{"formula": "thortveitite-type Sc2Ge2O7", "sg": "C2/m, No. 12", "case": "B(Ge), on 1 of 6 sublattice sites", "xc": "DSH", "calculated gap between filled and empty levels [eV]": 4.302, "net spin moment of the cell [μB]": 1, "largest spin moment on one atom [μB]": 0.593}
{"formula": "BaCu2S2", "sg": "I4/mmm, No. 139", "case": "La(Ba), on 1 of 5 sublattice sites", "xc": "hybrid DFT (HSE06)", "calculated gap between filled and empty levels [eV]": 0.000}
{"formula": "RaIn2P2", "sg": "P63/mmc", "case": "neutral Ra vacancy, 30-atom cell", "xc": "HSEsol", "remark": "doubtful: the moment doesn't fit the electron count, so bands are partly filled on this k-mesh", "calculated gap between filled and empty levels [eV]": 0.000, "net spin moment of the cell [μB]": 1.5, "largest spin moment on one atom [μB]": 0.047}
{"formula": "CsCr5S8", "sg": "C2/m, No. 12", "case": "Cl(S) (site 1 of 4), 12.5% Cl doping", "xc": "DFT (PBEsol)", "remark": "not the ground state; doubtful: the moment doesn't fit the electron count, so bands are partly filled on this k-mesh", "calculated gap between filled and empty levels [eV]": 0.000}
{"formula": "Sc3In2AlN6", "sg": "P2/m, No. 10", "case": "C(N) (next to 4 In and 2 Sc), 16.7% C doping", "xc": "hybrid DFT (HSE06)", "calculated gap between filled and empty levels [eV]": 0.000}
{"formula": "TiS2", "sg": "I41/amd", "case": "P substituting for S, 1 in 32", "xc": "r2SCAN-L", "calculated gap between filled and empty levels [eV]": 0.000}
{"formula": "Ga2PSb", "sg": "P1", "case": "neutral Sb vacancy (site 2 of 3), 24-atom cell", "xc": "hybrid DFT (HSE06)", "calculated gap between filled and empty levels [eV]": 0.000}
{"formula": "CdSn5Te6", "sg": "C2/m, No. 12", "case": "Bi(Sn) (site 1 of 3), on 1 of 15 sublattice sites", "xc": "DFT (PBEsol)", "calculated gap between filled and empty levels [eV]": 0.000}
{"formula": "In6N2PAs3", "sg": "P1", "case": "Ge substituting for As (site 2 of 3), 1 in 6", "xc": "hybrid DFT (HSE06)", "calculated gap between filled and empty levels [eV]": 0.000}
{"formula": "TiGeTe4", "sg": "Cmc21", "xc": "rev-vdW-DF2", "calculated gap between filled and empty levels [eV]": 0.199}
{"formula": "Cd4Zn3S4Se3", "sg": "R3m", "case": "neutral Zn interstitial, 42-atom cell", "xc": "HISS", "calculated gap between filled and empty levels [eV]": 1.024}
{"formula": "Hf2TiS5Se", "case": "Sb substituting for Hf (next to 6 S) in a sheet, 25% Sb", "xc": "LAK", "calculated gap between filled and empty levels [eV]": 0.000}